Computed values

crystal; space group; system; theory; result
CuRu; P-6m2; -; PET-OMAD-S (machine-learned potential); volume per atom 12.6 Å³/atom
Ir2Y; Fd-3m; fixed YAl2 cell; PBEsol; "avg. NN distance r_NN 2.919 angstrom; mean distance between the iridium site and the 6 closest atoms 2.760 angstrom"